Computed values

crystal  symmetry  theory  result  observed
AlTaO₄ (aluminum tantalum oxide)  P2/c, No. 13  DFT-r2SCAN  ρ 7.50 g/cm^3; formation energy ΔE_cp relative to the most competing phases 9 meV per atom; E_coh 7.00 eV/atom  AlTaO4 (alumotantite, Pbcn): density = 7.47 g/cm³
Sr₄IrO₆ (strontium iridium oxide)  R3̄c, No. 167  DFT-r2SCAN  ρ 6.51 g/cm^3; formation energy ΔE_cp relative to the most competing phases -22 meV per atom; E_coh 5.35 eV/atom  -
MnCd₃₁O₁₆Te₁₆  C2, No. 5  DFT-r2SCAN  ρ 6.40 g/cm^3; formation energy ΔE_cp relative to the most competing phases 137 meV per atom; E_coh 2.65 eV/atom  -
ordered W₀.₈₇₅Mo₀.₁₂₅S₂  P6̄m2, No. 187  HSE06+D3  ρ 7.84 g/cm^3; formation energy ΔE_cp relative to the most competing phases -1 meV per atom  -
Rh₃₆IrSn₂₃ intermetallic  R3, No. 146  DFT-r2SCAN  ρ 10.34 g/cm^3; formation energy ΔE_cp relative to the most competing phases 107 meV per atom; E_coh 4.93 eV/atom; density of states at the Fermi level 0.43 per eV per atom  -
Na₃AgO₂ (sodium silver oxide)  Ibam, No. 72  DFT-r2SCAN  ρ 4.00 g/cm^3; formation energy ΔE_cp relative to the most competing phases -32 meV per atom; E_coh 3.13 eV/atom  -
Mg₂Ge₃O₈  C2/m, No. 12  DFT-r2SCAN  ρ 4.88 g/cm^3; formation energy ΔE_cp relative to the most competing phases 37 meV per atom; E_coh 5.10 eV/atom  -
Cs8Cd7In8WF48  Cm  DFT-r2SCAN  ρ 4.94 g/cm^3; formation energy ΔE_cp relative to the most competing phases 40 meV per atom; E_coh 3.89 eV/atom; density of states at the Fermi level 0.05 per eV per atom  -
CdLi₂SiS₄  Pmn2₁, No. 31  DFT-r2SCAN  ρ 2.84 g/cm^3; formation energy ΔE_cp relative to the most competing phases -31 meV per atom; E_coh 3.72 eV/atom  density = 2.88 g/cm³ (orthorhombic, X-ray density)
A15 Mo3Ge  Pm-3n  DFT-r2SCAN  ρ 9.96 g/cm^3; formation energy ΔE_cp relative to the most competing phases -86 meV per atom; E_coh 5.34 eV/atom; density of states at the Fermi level 0.46 per eV per atom  density = 9.97 g/cm³ (β-W type, X-ray density)
Cs₂₄Pr₇YO₂₄ (cesium praseodymium yttrium oxide)  Cm, No. 8  r2SCAN0  ρ 4.90 g/cm^3; formation energy ΔE_cp relative to the most competing phases 65 meV per atom  -
Sm3AgN  Pm-3m  DFT-r2SCAN  ρ 8.07 g/cm^3; density of states at the Fermi level 1.19 per eV per atom  -